Computed values

Q: What does DFT (r2SCAN) give for CdNaSb in #62 (+1.2% biaxial strain in the (100) plane)?
A: The calculated band gap is 0.30 eV.

Task: estimate the DFT (PBEsol) result for δ-tungsten mononitride in #187 (at 16 GPa).
Answer: calculated band gap 0.00 eV

When RuSe2 (Pa-3) is measured, the optical gap is 1.0 eV (300 K, direct).
Task: estimate the r2SCAN+D3(BJ)-ATM result for ruthenium diselenide (RuSe<sub>2</sub>) in #194.
Answer: calculated band gap 0.00 eV

Q: What does HSEsol give for Al<sub>3</sub>As<sub>2</sub>Sb in #119?
A: The calculated band gap is 1.81 eV.

Q: What does SCAN give for Al<sub>4</sub>CoNi<sub>3</sub> in #166 (+3% biaxial strain in the (0001) plane)?
A: The calculated band gap is 0.00 eV.

Q: What does LAK give for ordered Zr<sub>0.5</sub>Ti<sub>0.5</sub>N in #123 (-2.4% biaxial strain in the (001) plane, other dimensions held)?
A: The calculated band gap is 0.00 eV.

Q: What does DFT (LDA) give for CdO<sub>10</sub>Sn<sub>4</sub>Zn in #38?
A: The calculated band gap is 0.79 eV.

In the lab, Ba0.5Sr0.5TiO3 (alloy, Pm-3m) shows an optical gap of 3.96 eV (film).
Q: What does r2SCANh give for BaSrTi2O6 in I4mm (+5.4% shear strain between [100] and [001]) (remark: doubtful: the cells may differ in a second way, such as a distortion that only some of them made, so their differences needn't come from the stated change)?
A: The calculated band gap is 3.22 eV.

As measured, SiO2 (P3121) has a band gap of 8.9 eV (hexagonal, direct).
Q: What does PBE+D3(BJ) give for α-quartz silica in #152?
A: The calculated band gap is 6.32 eV.

Task: estimate the HSE06@PBE result for Al<sub>2</sub>NbS<sub>8</sub>Ta in #5 (-1.5% biaxial strain in the (001) plane).
Answer: calculated band gap 2.65 eV

Q: What does rev-vdW-DF2 give for PtS<sub>4</sub>Ti in #10 (on the lattice of CrPtS4)?
A: The calculated band gap is 0.00 eV.

Q: What does hybrid DFT (HSE06) give for a two-dimensional crystal of platinum diselenide (PtSe<sub>2</sub>)?
A: The calculated band gap is 2.00 eV.